According to DFT-r2SCAN, the neutral point defect Mo_Na in trigonal MoNa2F6 (No. 162) (27-atom supercell) has a net spin moment of the cell of 11 μB and a largest spin moment on one atom of 2.025 μB.

According to PET-OMat-S (machine-learned potential), the point defect Se_Sb (site 2 of 2) in trigonal Ga6P3AsSb2 (No. 156) (1 out of 6) has a substitution energy of -0.80 eV.

At the DFT (LDA) level, the point defect Hg_Al in monoclinic H6AlO4I (No. 15) (1 out of 4) shows a net spin moment of the cell of 1 μB and a largest spin moment on one atom of 0.191 μB.

At the BEEF-vdW level, monoclinic NiNa3F6 (No. 14) shows a largest spin moment on one atom of 0.772 μB.